We ran time-dependent r2SCAN on rhombohedral Sr3PuO6 [R-3] and found that its main EELS peak energy (TDDFT) is 32.9 eV.